monoclinic cesium rubidium protactinium sulfide CsRb2Pa3S8 in Cm, monoclinic was studied in r2SCAN+rVV10, where its band centre from the Fermi level (filled shells, Pa 5f) equals -1.93 eV, its electrons per atom (filled shells, S 3p) equals 4.6 and its band centre from the Fermi level (filled shells, S 3p) equals -3.38 eV.
monoclinic CrSbTe4 in C2/m, monoclinic was studied in r2SCAN+rVV10, where its band centre from the Fermi level (filled shells, Te 5s) equals -11.02 eV, its electrons per atom (filled shells, Te 5p) equals 4.2 and its band centre from the Fermi level (filled shells, Te 5p) equals -2.61 eV.
Sc6As3P2Te in C2/m was studied in r2SCAN, where its band centre from the Fermi level (filled shells, P 3p) equals -3.07 eV, its electrons per atom (filled shells, Te 5s) equals 1.7, its band centre from the Fermi level (filled shells, Te 5s) equals -12.55 eV, its electrons per atom (filled shells, Te 5p) equals 4.6 and its band centre from the Fermi level (filled shells, Te 5p) equals -4.13 eV.
monoclinic AlAsBa2Sb in P21/m, monoclinic was studied in r2SCAN+rVV10, where its band centre from the Fermi level (filled shells, Sb 5p) equals -2.80 eV, its electrons per atom (filled shells, As 4s) equals 1.7, its band centre from the Fermi level (filled shells, As 4s) equals -10.58 eV, its electrons per atom (filled shells, As 4p) equals 4.6 and its band centre from the Fermi level (filled shells, As 4p) equals -2.38 eV.
orthorhombic silver chromium uranium sulfide AgCrUS4 in Imma, orthorhombic was studied in r2SCAN, where its band centre from the Fermi level (filled shells, U 5f) equals -1.03 eV, its electrons per atom (filled shells, S 3p) equals 4.6 and its band centre from the Fermi level (filled shells, S 3p) equals -3.67 eV.
La4SiAsS2 in P2/m was studied in r2SCAN+rVV10, where its band centre from the Fermi level (filled shells, As 4s) equals -10.31 eV, its electrons per atom (filled shells, As 4p) equals 3.7, its band centre from the Fermi level (filled shells, As 4p) equals -2.34 eV, its electrons per atom (filled shells, S 3p) equals 4.6 and its band centre from the Fermi level (filled shells, S 3p) equals -4.19 eV.
ScSnTe3 in P21/m was studied in r2SCAN+rVV10, where its band centre from the Fermi level (filled shells, Te 5s) equals -10.83 eV, its electrons per atom (filled shells, Te 5p) equals 4.4 and its band centre from the Fermi level (filled shells, Te 5p) equals -2.22 eV.
monoclinic SSe2TeY4 in P2/m, monoclinic was studied in r2SCAN, where its band centre from the Fermi level (filled shells, Se 4p) equals -5.03 eV, its electrons per atom (filled shells, S 3p) equals 4.6 and its band centre from the Fermi level (filled shells, S 3p) equals -5.66 eV.
Within r2SCAN+rVV10, tetragonal As3In4Se in I-42m, tetragonal is found to have a band centre from the Fermi level (filled shells, As 4p) of -4.08 eV, an electrons per atom (filled shells, Se 4p) of 4.4 and a band centre from the Fermi level (filled shells, Se 4p) of -4.79 eV.
cubic yttrium scandium telluride YSc6Te8 in Fm-3m, cubic was studied in r2SCAN+rVV10, where its band centre from the Fermi level (filled shells, Te 5p) equals -4.18 eV.
Within r2SCAN+rVV10, hexagonal indium tungsten telluride InW3Te3 in P63/m, hexagonal is found to have a band centre from the Fermi level (filled shells, Te 5s) of -12.17 eV, an electrons per atom (filled shells, Te 5p) of 4.3 and a band centre from the Fermi level (filled shells, Te 5p) of -3.78 eV.
olivine-type S4Yb2Zn was studied in r2SCAN, where its band centre from the Fermi level (filled shells, S 3p) equals -1.86 eV.